First-principles data

DFT-r2SCAN run on Ag2Pb2BrCl5 [Cm] finished: ε(0) = 13.2
PBEsol+D3(BJ) run on barium fluorosilicate [R-3m] (remark: doubtful: it includes the strain energy of another functional's geometry) finished: heat of formation = -3.56 eV per atom [measured: formation enthalpy = -3.749 eV/atom (298 K)]